Compound; Symmetry; Case; Theory; Remark; Result
hydroxylated hexagonal La2O3(0001) (10.0 OH/nm²); -; "N atom (bonded to 2 H and C, and to La of the surface; donating 2 H bonds to O) of intact adsorbed aniline, at a coverage of 0.83/nm²"; r²SCAN on r²SCAN+rVV10 geometries; "one of several forms of this termination; the surface is metastable, as it has a lower form; a bond of the surface opens; a little less sure, as it converged slowly"; "Bader charge on N in the core-hole state, including the charge of the hole -1.34 e; increase in the adsorbate's Bader electron population with the core hole (an overestimate of the charge transfer) 0.16"
clean (10-10) surface of AlN; -; "surface N atom (bonded to 3 Al, and to Al of the adsorbate; level with the adsorbate-free surface's top heavy atom) beside reacted AlMe2(OiPr) (split into C4H10AlO (on Al and N) and CH3 (on Al)), at a coverage of 0.59/nm²"; r²SCAN on r²SCAN+rVV10 geometries; other products may be lower; "N Bader charge (ground state) -2.40 e; Bader charge on N in the core-hole state, including the charge of the hole -1.77 e"
pristine β-Si3N4(10-10); -; "surface N atom (bonded to 2 Si, and to Zn of the adsorbate; level with the adsorbate-free surface's top heavy atom; one of 2 alike) beside reacted ZnEt2 (split into C2H5Zn (on N) and C2H5 (on Si)), at a coverage of 0.76/nm²"; r²SCAN on r²SCAN+rVV10 geometries; other products may be lower; "N Bader charge (ground state) -2.16 e; Bader charge on N in the core-hole state, including the charge of the hole -1.63 e; difference between the highest and lowest initial-state N 1s shifts of like atoms 0.13 eV"
SiO2(101) (α-cristobalite, single SiOH: 4.9 nm⁻²); -; "N atom (in CuH3N2; bonded to 2 H and N; donating an H bond to O) of the adsorbed product of the step O-Cu(hfac)* + N2H4 → O-Cu(NHNH2)* + Hhfac (earlier: Cu(hfac)2 binds at O-H and loses hfac as Hhfac), at a coverage of 0.61/nm²"; r²SCAN on r²SCAN+rVV10 geometries; the product may have lower forms; "N Bader charge (ground state) -0.74 e; Bader charge on N in the core-hole state, including the charge of the hole -0.94 e; ground-state μ_spin(N) 0.23 μB; on-site spin magnetic moment μs of N (XPS final state, with core hole) 0.05 μB; increase in the adsorbate's Bader electron population with the core hole (an overestimate of the charge transfer) 0.19"
clean (100) surface of TiN; -; "surface N atom (bonded to 5 Ti, and to Si of the adsorbate; 0.1 Å above the adsorbate-free surface's top heavy atom) beside the adsorbed product of the step SiH3(NSi2H6) → SiH3* + NSi2H6*, at a coverage of 0.86/nm²"; r²SCAN on r²SCAN+rVV10 geometries; "the program warned about the relaxation's electronic state; the product may have lower forms"; "N Bader charge (ground state) -2.08 e; Bader charge on N in the core-hole state, including the charge of the hole -1.66 e"
hydroxylated monoclinic HfO2 (001) facet with 7.6 μ-OH groups per nm²; -; "N atom (in C3H8HfN; bonded to 2 C and Hf) of the adsorbed product of the step O-H* + (O)2Hf(NEtMe)2* → (O)3Hf(NEtMe)* + HNEtMe (earlier: Hf(NEtMe)4 binds at O-H and loses NEtMe as HNEtMe, then the grafted group loses NEtMe as HNEtMe to another O-H), at a coverage of 0.95/nm²"; r²SCAN on r²SCAN+rVV10 geometries; the product may have lower forms; "N Bader charge (ground state) -1.33 e; Bader charge on N in the core-hole state, including the charge of the hole -1.21 e; increase in the adsorbate's Bader electron population with the core hole (an overestimate of the charge transfer) 0.24"
additional N atom in a-Ta50N32O18; -; in one cell, at the highest saddle of the easiest endless path, with nearby atoms Ta 1.95, Ta 1.96, Ta 2.02, Ta 2.15 Å away; r²SCAN; a learned potential made the glass; "atoms-in-molecules (AIM) net charge on the N atom -1.54 e; approximate partial molar volume of nitrogen (per atom) 9.8 Å³; max. host atom displacement (Ta moves most) 0.24 Å"
clean (110) surface of GaAs; -; "N atom (in C6H18N3Ti; bonded to 2 C and Ti, and to Ga of the surface) of the adsorbed product of the step Ti(NMe2)4 → Ti(NMe2)3* + NMe2*, at a coverage of 0.74/nm²"; r²SCAN on r²SCAN+rVV10 geometries; the product may have lower forms; "N Bader charge (ground state) -1.24 e; Bader charge on N in the core-hole state, including the charge of the hole -1.20 e; increase in the adsorbate's Bader electron population with the core hole (an overestimate of the charge transfer) 0.32"
orthorhombic disilicon dinitride oxide (Si2N2O); Cmc21; vanadium incorporated on the silicon sublattice, charge +1, atom: N with 2 Si at 1.76 Å and 1 V at 1.77 Å, 1.8 Å from the defect; r²SCAN; -; "net Bader charge on N in the ground state -1.84 e; change in N Bader charge relative to the perfect crystal 0.47 e"
clean Ta(110) surface; -; N atom (bonded to 5 Ta of the surface) of reacted NO (split into N (on Ta) and O (on Ta)), at a coverage of 0.81/nm²; r²SCAN on r²SCAN+rVV10 geometries; other products may be lower; "N Bader charge (ground state) -1.69 e; Bader charge on N in the core-hole state, including the charge of the hole -1.40 e; increase in the adsorbate's Bader electron population with the core hole (an overestimate of the charge transfer) 0.70"
Mo(110), with half a layer of O in threefold hollows (2×1); -; "N atom (in C12H30HfN3; bonded to 2 C and Hf; one of 3 alike) of reacted Hf(NEt2)4 (split into C12H30HfN3 (on O) and C4H10N (on Mo)), coverage 0.55 per nm²"; r²SCAN on r²SCAN+rVV10 geometries; other products may be lower; "N Bader charge (ground state) -1.28 e; Bader charge on N in the core-hole state, including the charge of the hole -1.20 e; increase in the adsorbate's Bader electron population with the core hole (an overestimate of the charge transfer) 0.44; difference between the highest and lowest initial-state N 1s shifts of like atoms 0.12 eV"
hydroxylated β-Ga2O3(010), with 5.8 terminal OH and 5.8 bridging OH per nm²; -; "N atom (in C6H18N3Ti; bonded to 2 C and Ti; one of 2 alike) of the adsorbed product of the step O-H* + Ti(NMe2)4 → O-Ti(NMe2)3* + HNMe2, coverage 0.73 per nm²"; r²SCAN on r²SCAN+rVV10 geometries; the product may have lower forms; "N Bader charge (ground state) -1.21 e; Bader charge on N in the core-hole state, including the charge of the hole -1.17 e; increase in the adsorbate's Bader electron population with the core hole (an overestimate of the charge transfer) 0.21; difference between the highest and lowest initial-state N 1s shifts of like atoms 0.14 eV"